## Er2GeO5 (C2/c)
HSE results
remark: 4f moments left out
magnetization M: 0.00 μB/atom

## La5BiAs4 (R-3m, rhombohedral)
r²SCAN+rVV10 results
magnetization M: 0.00 μB/atom

## Mg2In6Sn (C2/m, monoclinic)
r²SCAN+rVV10 results
magnetization M: 0.00 μB/atom

## TlSrCl3 (Pnma, orthorhombic)
r²SCAN+rVV10 results
magnetization M: 0.00 μB/atom

## clerite (MnSb2S4)
r²SCAN+rVV10 results
magnetization M: 0.00 μB/atom

## La7YAg8O16 (P-1)
r²SCANh results
magnetization M: 0.00 μB/atom

## Mo3Al8 (C2/m)
r²SCAN results
magnetization M: 0.00 μB/atom

## Ba4PdO6 (R-3c, rhombohedral)
r²SCAN results
magnetization M: 0.00 μB/atom